Simulation summary

r2SCAN meta-GGA predicts that near-interfacial O_i defect in an a-Al2O3/a-InGa3Zn2O8 stack (0.9 Å into the amorphous InGa3Zn2O8 from interface 2, bonded to 1 Al + 1 Ga + 1 O at charge +2, bonded to 1 Ga + 1 In + 1 Zn at charge -2) (remark: one site in one model; a metastable level in HSE06; the glass itself may hold the carrier; includes a wider rearrangement of the stack; the defect moves or rebonds away from this site; not converged with the cell's size; its depth differs with its charge; the same calculation in HSE06 missed its lab check) has a transition level above valence band of amorphous InGa3Zn2O8 (0/-1) of 0.70 eV and a transition level above valence band of amorphous InGa3Zn2O8 (-1/-2) of 0.46 eV.
TASK gives defect complex V_O + 2 H near the heterointerface of an amorphous HfO2 film on amorphous InGa3Zn2O8 (within non-crystalline InGa3Zn2O8, 2.5 Å from interface no. 1) (remark: one site in one model; the glass itself may hold the carrier; the passivant doesn't stay bonded at the defect; includes a wider rearrangement of the stack; the same calculation in HSE06 missed its lab check) a transition level above valence band of amorphous InGa3Zn2O8 (+4/+2) of 1.72 eV.